Calculated properties

crystal; symmetry; case; functional; theoretical E_gap [eV]
LaPdCuSn2; P4/nmm; (100) surface, 6.7 Å film; r²SCAN; 0.0